{"formula": "Heusler MnCo2Ge(110) surface", "xc": "r²SCAN", "adsorption energy of C by r2SCAN [eV]": 1.687, "adsorption energy of CH3 by r2SCAN [eV]": 0.21, "adsorption energy of C less that of CH3 by r2SCAN [eV]": 1.48}